DFT results

Q: What does rev-vdW-DF2 give for adsorbed cyclo-CCH<sub>2</sub>CH<sub>2</sub>CHCHCH<sub>2</sub>CH<sub>2</sub>CH on the (100) surface of rhodium (remark: this method missed its lab check)?
A: The formation energy referenced to gas-phase CH<sub>4</sub> and H<sub>2</sub> is 5.98 eV.

Task: estimate the r²SCAN result for HfO<sub>2</sub> in the polar orthorhombic Pca2_1 structure with Gd replacing 12.5% and Si replacing 6.25% of the cations, charge-balanced by vacancies on 3.12% of the O sites (stress-free, one quasi-random Hf26Gd4Si2O62 cell, uniform polarization reversal through the tetragonal structure) (remark: not checked against measurements; the polar phase is strongly distorted; includes an atom's hop to another site; the tetragonal structure is distorted).
Answer: ferroelectric switching barrier 79.6 meV per formula unit, ΔE between final and initial polarization states, E<sub>final</sub> − E<sub>initial</sub>, with dopants kept on their original sites 17.7 meV per formula unit and spontaneous polarization P<sub>s</sub> (half the switched charge along c) 33.5 μC cm⁻²